DFT results

GaMo2C MAX phase (No. 194), (0001)-plane biaxial strain: +2%, cell clamped out of plane
functional: HSE06
remark: without LO-TO splitting
top optical phonon: 601 cm⁻¹

Zn2Mo (No. 166)
functional: PET-MAD-S 1.6 (machine-learned potential)
remark: without LO-TO splitting
top optical phonon: 226 cm⁻¹

Sc4C3 (No. 220)
functional: r2SCAN
remark: without LO-TO splitting
top optical phonon: 604 cm⁻¹

Sn3Cd2O8 (No. 12), at 6 gigapascals
functional: r2SCAN
remark: without LO-TO splitting
top optical phonon: 672 cm⁻¹